Simulation summary

trigonal In2Zn3Te6 (P3m1, trigonal); r²SCAN (remark: doubtful: it includes the strain energy of another functional's geometry); formation energy from the elements: -0.45 eV atom⁻¹
monoclinic SnGeSiSe6 (Cc, monoclinic); RPBE (remark: doubtful: it includes the strain energy of another functional's geometry); formation energy from the elements: -0.24 eV atom⁻¹
L12 GaFe3; SevenNet-l3i5 (machine-learned potential); formation energy from the elements: -0.21 eV atom⁻¹
trigonal Al3SbAs2 (P3m1, trigonal); PBEsol; formation energy from the elements: -0.29 eV atom⁻¹
defect chalcopyrite zinc thiogallate; r²SCAN; formation energy from the elements: -0.90 eV atom⁻¹
orthorhombic GaInAg2Te4 (Ama2, orthorhombic); PBE+D3(BJ) (remark: doubtful: it includes the strain energy of another functional's geometry); formation energy from the elements: -0.14 eV atom⁻¹
tetragonal VFeLa2O6 (P4/mmm, tetragonal); PBE; formation energy from the elements: -2.62 eV atom⁻¹
hexagonal WSiC2 (P6_3mc, hexagonal); PET-OMat-S (machine-learned potential); formation energy from the elements: 0.30 eV atom⁻¹
triclinic SnHfMg4Si2N8 (P1, triclinic); PET-OMat-S (machine-learned potential); formation energy from the elements: -1.04 eV atom⁻¹
tetragonal CuRuTi2 (P4mm, tetragonal); LAK (remark: doubtful: it includes the strain energy of another functional's geometry); formation energy from the elements: -0.17 eV atom⁻¹
tetragonal RhCdGe3 (I4mm, tetragonal); PET-OMat-S (machine-learned potential); formation energy from the elements: -0.06 eV atom⁻¹
orthorhombic FeReLaSi2 (Imma, orthorhombic); PBE; formation energy from the elements: -0.47 eV atom⁻¹
K2As4S7 (C2/c); MS2 (remark: doubtful: it includes the strain energy of another functional's geometry); formation energy from the elements: -0.50 eV atom⁻¹
trigonal CdGe2SnO5 (P3m1, trigonal); rVV10; formation energy from the elements: -1.10 eV atom⁻¹
ThCr2Si2-type Cu2BaS2; PBEsol; formation energy from the elements: -1.01 eV atom⁻¹
InB2N2P (P3m1); r²SCAN; formation energy from the elements: -0.01 eV atom⁻¹